crystal & space group & case & functional & calculated energy band gap [eV] & experimental value \\
\hline
GeGa$_{2}$Te$_{4}$ & R$\bar{3}$m & - & HSE & 0.00 & - \\
nickel germanide (NiGe) & P6$_{3}$/mmc & - & HSE & 0.00 & - \\
rock salt indium phosphide & - & - & sX-LDA & 0.00 & InP (F-43m): band gap = 1.3 eV (300 K) \\
monoclinic Nb$_{12}$WO$_{33}$ & - & -1% (100) biaxial strain & RS-DDH & 3.80 & - \\